Computed values

Calculations on NaPrSnSe₃ (Imm2) with r2SCAN+rVV10 yield a heat of formation of -1.43 eV/atom.

With r2SCAN, we obtain for lutetium oxyhydride (Pnma) a heat of formation of -2.46 eV/atom.

Calculations on InGe₂SbTe₆ (R3) with r2SCAN+rVV10 yield a heat of formation of -0.19 eV/atom.

With r2SCAN+rVV10, we obtain for Sr11Sb10 (Immm) a heat of formation of -1.20 eV/atom.

With r2SCAN, we obtain for Gd₃BiMnTi₃O₁₄ (R-3m) a heat of formation of -3.11 eV/atom.

Calculations on Y₂Os₃Cu (R-3m) with r2SCAN yield a heat of formation of -0.29 eV/atom.

Calculations on Zr₅Zn₃ (Im-3m) with r2SCAN yield a heat of formation of -0.15 eV/atom.

With HSE06, we obtain for Li₆Hf₂Zr₅TiNi₈In₆Pb₂ (Cm) a heat of formation of -0.33 eV/atom.